{"formula": "Ba₂MnZn₂Sb₂O₂", "sg": "I4/mmm", "xc": "PBEsol", "aggregate shear-wave velocity VS [km/s]": 2.212, "Debye temperature (elastic) [K]": 267.9}
{"formula": "Al₂Tl₂SSe₃", "sg": "P3m1", "case": "-3% biaxial strain in the (0001) plane", "xc": "optPBE-vdW", "remark": "without LO-TO splitting", "ω_max(Γ) [cm⁻¹]": 389}
{"formula": "V5Pd", "sg": "Cmmm", "xc": "PBEsol", "near-Fermi-level density of states (DOS, window half-width ≈ 0.2 eV) [states/eV per atom]": 0.899}
{"formula": "OsAs₄", "sg": "C222₁", "xc": "r2SCAN", "remark": "doubtful", "relative permittivity εr (electronic contribution, averaged over directions)": 20.34, "polarization-averaged long-wavelength refractive index": 4.511}